Simulation summary

O vacancy near the interface of an amorphous SiO2 layer on a MoS2 monolayer, 4.5 Å into the amorphous SiO2 from interface 1, total charge 0, reaction: Si-Si + a free H atom → Si• + H-Si, or a bridge of H by HISS + transition-state theory with a kT/h prefactor (remark: one path at one site in one model; may include a change elsewhere in the stack; not checked against measurements) → zero-point-corrected log10 of the reverse reaction rate in s⁻¹ at 125 °C 4.6, zero-point-corrected log10 of the reverse reaction rate in s⁻¹ at 400 °C 8.2
oxygen vacancy near the HfO2/GaN(0001) interface, 3.0 Å into the amorphous HfO2 from interface 1, the Ga face, (0001), of GaN against HfO2, total charge +1, reaction: H in the O vacancy → the vacancy + H on a nearby anion by r²SCAN + transition-state theory with a kT/h prefactor (remark: one path at one site in one model; the products have a lower arrangement; not checked against measurements) → zero-point-corrected log10 of the reverse reaction rate in s⁻¹ at 125 °C 10.5, zero-point-corrected log10 of the reverse reaction rate in s⁻¹ at 400 °C 11.7
regular Si-Si bond near the SiO2/Si(001) interface (model 2), 1.9 Å into the Si from interface 1, total charge +1, reaction: Si-H-Si → Si-Si + H on a nearby anion by HSE06 + transition-state theory with a kT/h prefactor (remark: one path at one site in one model; the products have a lower arrangement; not checked against measurements) → zero-point-corrected log10 of the reverse reaction rate in s⁻¹ at 125 °C 6.5, zero-point-corrected log10 of the reverse reaction rate in s⁻¹ at 400 °C 9.4